We ran PBEsol on ZrPd$_{2}$NiSi$_{4}$ in Pm and found that its density of states within about 0.2 eV of the Fermi energy is 0.364 states/eV per atom.
We ran mBEEF on MoCo$_{3}$Si$_{5}$ in P3m1 and found that its density of states within about 0.2 eV of the Fermi energy is 0.177 states/eV per atom.
We ran SCAN on Mg$_{3}$Ag$_{2}$P$_{2}$Te in P4/mmm and found that its density of states within about 0.2 eV of the Fermi energy is 0.406 states/eV per atom.
When NiZrGeAs in P4/nmm (under an applied pressure of 2 GPa) is calculated with PBEsol, the density of states within about 0.2 eV of the Fermi energy is 0.741 states/eV per atom, the degree of spin polarisation around E$_{F}$ is -18.51 % and the largest local magnetic moment (spin contribution) is 0.134 μ_B.
When Zr$_{3}$FeSe$_{6}$ in R$\bar{3}$ is calculated with N12, the density of states within about 0.2 eV of the Fermi energy is 0.466 states/eV per atom and the largest local magnetic moment (spin contribution) is 0.000 μ_B.
We ran v2-sregTM on Fe$_{5}$Co$_{3}$NiPd in Cm and found that its density of states within about 0.2 eV of the Fermi energy is 0.702 states/eV per atom, its degree of spin polarisation around E$_{F}$ is -61.61 % and its largest local magnetic moment (spin contribution) is 2.856 μ_B.
We ran r2SCAN+rVV10 on NbIrCo in P63/mmc and found that its density of states within about 0.2 eV of the Fermi energy is 0.722 states/eV per atom.
We ran PBEsol on ScCoTiSi$_{2}$ in C2/m and found that its density of states within about 0.2 eV of the Fermi energy is 0.588 states/eV per atom.
When ZnSnBi$_{2}$ in P4/mmm is calculated with r2SCAN (remark: doubtful), the density of states within about 0.2 eV of the Fermi energy is 0.514 states/eV per atom and the Fermi-surface average of v$_{F}$ is 9.130 10⁵ m/s.
When SrMg$_{2}$Hg$_{6}$ in Immm (ε$_{biax}$ = +2.4% in the (001) plane) is calculated with r2SCAN, the density of states within about 0.2 eV of the Fermi energy is 0.327 states/eV per atom and the ⟨σ$_{∥}$⟩ (tension positive) is 1.116 GPa.
When HfPdNiGa in F$\bar{4}$3m (using the TiPdNiGa cell parameters) is calculated with r2SCAN, the density of states within about 0.2 eV of the Fermi energy is 0.571 states/eV per atom, the Fermi-surface average of v$_{F}$ is 4.119 10⁵ m/s and the largest local magnetic moment (spin contribution) is 0.000 μ_B.
We ran HSE06 on tetragonal TiRh (ε$_{biax}$ = +2% in the (001) plane) and found that its density of states within about 0.2 eV of the Fermi energy is 0.777 states/eV per atom and its Fermi-surface average of v$_{F}$ is 5.586 10⁵ m/s.
When CrIr$_{3}$ in Pm$\bar{3}$m is calculated with OFR2, the density of states within about 0.2 eV of the Fermi energy is 0.704 states/eV per atom, the Fermi-surface average of v$_{F}$ is 5.819 10⁵ m/s, the degree of spin polarisation around E$_{F}$ is 40.46 % and the largest local magnetic moment (spin contribution) is 1.923 μ_B.
We ran r2SCAN+SOC on NpRh$_{2}$Ge$_{2}$ in I4/mmm (ε$_{biax}$ = +1.5% in the (110) plane) and found that its density of states within about 0.2 eV of the Fermi energy is 0.639 states/eV per atom, its largest local magnetic moment (spin contribution) is 3.760 μ_B and its largest magnitude of the atomic orbital moment μ$_{L}$ is 1.564 μ_B.
We ran PBEsol on MgPt8 in I4/mmm and found that its density of states within about 0.2 eV of the Fermi energy is 0.956 states/eV per atom.
When BaCoZnAl in R3m is calculated with PBEsol, the density of states within about 0.2 eV of the Fermi energy is 0.769 states/eV per atom and the Fermi-surface average of v$_{F}$ is 3.259 10⁵ m/s.
When BaYCu$_{2}$Pb$_{2}$ in P$\bar{3}$m1 is calculated with revTPSS, the density of states within about 0.2 eV of the Fermi energy is 0.482 states/eV per atom.
When Ag$_{4}$Cu$_{3}$Al in I4/mmm is calculated with HSE06, the density of states within about 0.2 eV of the Fermi energy is 0.201 states/eV per atom.
When Hf$_{2}$ZnAl in P4/mmm is calculated with HISS+SOC, the density of states within about 0.2 eV of the Fermi energy is 0.691 states/eV per atom and the Fermi-surface average of v$_{F}$ is 3.784 10⁵ m/s.
We ran r2SCAN on Mo$_{5}$RuGe$_{2}$ in P$\bar{4}$m2 and found that its density of states within about 0.2 eV of the Fermi energy is 0.659 states/eV per atom.
We ran r2SCAN on Pt3TeSe3S2 in Cm (-4.5% biaxial strain in the (010) plane) and found that its density of states within about 0.2 eV of the Fermi energy is 0.205 states/eV per atom.
When GeIrF$_{6}$ in R$\bar{3}$ is calculated with r2SCAN, the density of states within about 0.2 eV of the Fermi energy is 0.315 states/eV per atom.
We ran PBEsol on Hf$_{4}$InGaC$_{2}$ in R$\bar{3}$m and found that its density of states within about 0.2 eV of the Fermi energy is 0.262 states/eV per atom.
We ran GW (G₀W₀@PBEsol) on rock-salt VN in Fm-3m and found that its density of states within about 0.2 eV of the Fermi energy is 0.855 states/eV per atom and its Fermi-surface average of v$_{F}$ is 4.325 10⁵ m/s.
When Ba$_{2}$PdHg$_{3}$Ga$_{4}$ in P$\bar{4}$m2 (using the Ba$_{2}$PdAu$_{3}$Ga$_{4}$ cell parameters) is calculated with PBEsol, the density of states within about 0.2 eV of the Fermi energy is 0.466 states/eV per atom.
When PuGa2 in P6/mmm (+0.75% biaxial strain in the (11-20) plane) is calculated with LDA, the density of states within about 0.2 eV of the Fermi energy is 2.413 states/eV per atom, the Fermi-surface average of v$_{F}$ is 1.255 10⁵ m/s, the degree of spin polarisation around E$_{F}$ is 72.53 % and the largest local magnetic moment (spin contribution) is 5.111 μ_B.
When Cu3Au-type Ni$_{3}$Sn is calculated with HSE06 (remark: doubtful: the average over energy may be far from the value at the Fermi level itself, and can even change the other way), the density of states within about 0.2 eV of the Fermi energy is 0.364 states/eV per atom.
We ran r2SCAN on Hf2O3 in C2/m and found that its density of states within about 0.2 eV of the Fermi energy is 0.322 states/eV per atom, its G$_{H}$ is 64.74 GPa, its E$_{VRH}$ is 171.2 GPa, its Hill-averaged Poisson ratio is 0.322, its longitudinal sound speed in the polycrystalline material is 4.859 km s⁻¹ and its aggregate shear-wave velocity V$_{S}$ is 2.488 km s⁻¹.
We ran PBEsol on FePtNi$_{3}$ in Imm2 and found that its density of states within about 0.2 eV of the Fermi energy is 1.128 states/eV per atom, its degree of spin polarisation around E$_{F}$ is -64.12 % and its largest local magnetic moment (spin contribution) is 2.791 μ_B.
We ran PBEsol on HfTi$_{3}$Si$_{4}$ in Pmmm (-2% [100] uniaxial strain) and found that its density of states within about 0.2 eV of the Fermi energy is 0.576 states/eV per atom, its energy relative to the unstrained structure is 2.408 meV atom⁻¹ and its uniaxial stress (tension positive) is -2.480 GPa.
When CeCo₂Si₂ (cerium cobalt silicide) in No. 139 is calculated with MS2, the density of states within about 0.2 eV of the Fermi energy is 0.808 states/eV per atom.
When MnPt$_{4}$Co$_{5}$ in P4/m is calculated with LDA, the density of states within about 0.2 eV of the Fermi energy is 1.603 states/eV per atom, the degree of spin polarisation around E$_{F}$ is -16.92 % and the largest local magnetic moment (spin contribution) is 2.521 μ_B.